Computed values

hydroxylated monoclinic ZrO2(-111) surface (4.5 bridging OH/nm²), surface Zr atom (bonded to 6 O, and to N of the adsorbate; 1.6 Å below the adsorbate-free surface's top heavy atom) beside intact adsorbed imidazole, coverage = 0.75/nm2 by PBEsol ΔSCF on r2SCAN+rVV10 geometries (remark: its lab check passed, but had no case like this; less sure for a transition metal in a compound) → core-level Zr 3d5/2 binding-energy shift (relative to the substrate's own line) -0.25 eV